DFT results

Formula  Space group  Case  Functional  Remark  Result  observed
In<sub>2</sub>PdF<sub>5</sub>  P4/mmm  -1% isotropic strain within the (001) plane  DFT-PBEsol  -  average DOS within approximately ±0.2 eV of the Fermi level 0.070 states/eV per atom; strain energy 1.075 meV atom⁻¹; average in-plane stress (tensile positive) -0.459 GPa  -
Ti<sub>2</sub>HfSe<sub>6</sub>  C2/m  -  rev-vdW-DF2  -  average DOS within approximately ±0.2 eV of the Fermi level 0.245 states/eV per atom  -
BiInAu<sub>3</sub>  P3m1  under biaxial strain of +3% in the (0001) plane, other dimensions fixed  DFT-PBEsol  -  average DOS within approximately ±0.2 eV of the Fermi level 0.355 states/eV per atom; average in-plane stress (tensile positive) 5.047 GPa  -
Zn<sub>3</sub>Dy<sub>3</sub>Si<sub>2</sub>Ge  P-62m  -  DFT-r2SCAN  -  average DOS within approximately ±0.2 eV of the Fermi level 0.989 states/eV per atom; spin polarisation in the vicinity of the Fermi level -52.49 %; largest single-site spin moment (m<sub>max</sub>) 4.652 μB  -
CoCr<sub>3</sub>  Pm-3n  -  mBEEF  -  average DOS within approximately ±0.2 eV of the Fermi level 0.908 states/eV per atom; spin polarisation in the vicinity of the Fermi level -0.82 %; largest single-site spin moment (m<sub>max</sub>) 1.329 μB  -
InSbS<sub>2</sub>  P2/m  -  DFT-r2SCAN  -  average DOS within approximately ±0.2 eV of the Fermi level 0.128 states/eV per atom  -
B2 InRh  -  -1.5% isotropic strain within the (001) plane  SG4  -  average DOS within approximately ±0.2 eV of the Fermi level 0.393 states/eV per atom; ⟨v<sub>F</sub>⟩ 5.246 10⁵ m/s; average in-plane stress (tensile positive) 0.768 GPa  -
Fe<sub>5</sub>Co  Amm2  uniaxial strain ∥ [100]: +0.8%  DFT-PBEsol  doubtful  average DOS within approximately ±0.2 eV of the Fermi level 1.166 states/eV per atom; spin polarisation in the vicinity of the Fermi level 4.16 %; largest single-site spin moment (m<sub>max</sub>) 0.919 μB; strain energy 0.956 meV atom⁻¹; uniaxial stress (tension positive) 3.798 GPa  -
RhIrMoW  Pmmm  -  DFT-r2SCAN  -  average DOS within approximately ±0.2 eV of the Fermi level 0.425 states/eV per atom; ⟨v<sub>F</sub>⟩ 7.624 10⁵ m/s; shear modulus (VRH average) 180.3 GPa; polycrystalline Young's modulus (Hill) 456.6 GPa; Hill-averaged Poisson ratio 0.266; longitudinal wave speed c<sub>L</sub> in a polycrystal 5.898 km/s  -
WC-type ZrTe  -  uniaxial strain ∥ [1-100]: +3%  r2SCAN+rVV10  doubtful: the average over energy may be far from the value at the Fermi level itself, and can even change the other way  average DOS within approximately ±0.2 eV of the Fermi level 0.143 states/eV per atom  -
GaSn<sub>2</sub>Ti<sub>3</sub>Zr<sub>3</sub>  P-62m  -  DFT-r2SCAN  -  average DOS within approximately ±0.2 eV of the Fermi level 0.742 states/eV per atom  -
AlZn<sub>2</sub>Ba  Cmcm  -  DFT (LDA)  -  average DOS within approximately ±0.2 eV of the Fermi level 0.515 states/eV per atom  -
AuPTe  Cm  -  DFT-PBEsol  doubtful: the k-mesh, or the interpolation on it, may be too coarse  average DOS within approximately ±0.2 eV of the Fermi level 0.308 states/eV per atom  -
hexagonal close-packed Al  -  uniaxial strain ∥ [0001]: +0.8%  OFR2  -  average DOS within approximately ±0.2 eV of the Fermi level 0.416 states/eV per atom; ⟨v<sub>F</sub>⟩ 14.44 10⁵ m/s  -
AlCu<sub>2</sub>Ta  P6<sub>3</sub>/mmc  -  DFT (LDA)  -  average DOS within approximately ±0.2 eV of the Fermi level 0.278 states/eV per atom  -
MnGdSi  P4/nmm  +1% isotropic strain within the (100) plane  TM  doubtful  average DOS within approximately ±0.2 eV of the Fermi level 0.792 states/eV per atom; spin polarisation in the vicinity of the Fermi level 36.90 %; largest single-site spin moment (m<sub>max</sub>) 6.903 μB  -
Mn2N  Pnnm  +2% biaxial strain in the (001) plane  optB86b-vdW+SOC  -  average DOS within approximately ±0.2 eV of the Fermi level 0.679 states/eV per atom; largest single-site spin moment (m<sub>max</sub>) 2.201 μB; largest orbital moment magnitude on any atom 0.012 μB  unstrained Mn2N (orthorhombic, Pbcn): ordered moment 1.6 μB (for Mn, 120 K)
GaRe<sub>2</sub>C  P6<sub>3</sub>/mmc  -  DFT-PBEsol  -  average DOS within approximately ±0.2 eV of the Fermi level 0.797 states/eV per atom  -
SbTeSe<sub>3</sub>  P2<sub>1</sub>/m  under an applied pressure of 1.5 GPa  DFT-PBEsol  doubtful: the cell's symmetry or starting geometry may have kept it from a lower structure  average DOS within approximately ±0.2 eV of the Fermi level 0.345 states/eV per atom  -
PtLa<sub>2</sub>As<sub>2</sub>  P6<sub>3</sub>/mmc  +3% isotropic strain within the (0001) plane  DFT (LDA)  -  average DOS within approximately ±0.2 eV of the Fermi level 0.114 states/eV per atom  -
IrFeHf<sub>2</sub>  P4/mmm  -  DFT-PBEsol  -  average DOS within approximately ±0.2 eV of the Fermi level 0.550 states/eV per atom; ⟨v<sub>F</sub>⟩ 5.442 10⁵ m/s; spin polarisation in the vicinity of the Fermi level 45.04 %; largest single-site spin moment (m<sub>max</sub>) 1.037 μB; MCA energy density (+ easy axis, − easy plane) -0.189 MJ/m³; orbital moment of the most magnetic element 0.020 μB  -
Al<sub>2</sub>AuNi<sub>3</sub>  P6/mmm  -  LDA+SOC  -  average DOS within approximately ±0.2 eV of the Fermi level 0.666 states/eV per atom  -
HfSbTe4  C2/m  -  r2SCAN+D3(BJ)  -  average DOS within approximately ±0.2 eV of the Fermi level 0.432 states/eV per atom  -
Zr4RuSi4  C2/m  +2.4% shear strain between [010] and [001]  DFT-r2SCAN  -  average DOS within approximately ±0.2 eV of the Fermi level 0.431 states/eV per atom; strain energy 4.580 meV atom⁻¹; shear stress τ 3.576 GPa  -
Hf3SSe2Te3  P3m1  -0.8% biaxial strain in the (0001) plane  rev-vdW-DF2  -  average DOS within approximately ±0.2 eV of the Fermi level 0.248 states/eV per atom; strain energy 1.308 meV atom⁻¹; average in-plane stress (tensile positive) -0.959 GPa  -
V<sub>2</sub>Se<sub>3</sub>  C2/m  uniaxial strain ∥ [010]: +1.6%  vdW-DF2  doubtful: the average over energy may be far from the value at the Fermi level itself, and can even change the other way  average DOS within approximately ±0.2 eV of the Fermi level 0.441 states/eV per atom  -
W  Im-3m  -1.5% uniaxial strain along [110], other dimensions held  DFT (LDA)  -  average DOS within approximately ±0.2 eV of the Fermi level 0.464 states/eV per atom; ⟨v<sub>F</sub>⟩ 8.440 10⁵ m/s; strain energy 6.259 meV atom⁻¹; uniaxial stress (tension positive) -8.516 GPa  -
Al<sub>3</sub>RhNi<sub>2</sub>  P3m1  -  r2SCAN+rVV10  -  average DOS within approximately ±0.2 eV of the Fermi level 0.532 states/eV per atom  -
Ga<sub>2</sub>Te<sub>5</sub>  C2/m  -  DFT-HSE06  -  average DOS within approximately ±0.2 eV of the Fermi level 0.347 states/eV per atom  -
Ni<sub>2</sub>RhIr<sub>7</sub>  P3m1  -  optB86b-vdW  doubtful: the average over energy may be far from the value at the Fermi level itself, and can even change the other way  average DOS within approximately ±0.2 eV of the Fermi level 1.408 states/eV per atom  -
ZrSn<sub>2</sub>S<sub>4</sub>Te<sub>2</sub>  P-3m1  under an applied pressure of 8 GPa  SCAN  -  average DOS within approximately ±0.2 eV of the Fermi level 0.307 states/eV per atom  -
Cs<sub>2</sub>PF<sub>6</sub>  Fm-3m  -  DFT-r2SCAN  doubtful: the average over energy may be far from the value at the Fermi level itself, and can even change the other way  average DOS within approximately ±0.2 eV of the Fermi level 0.468 states/eV per atom  -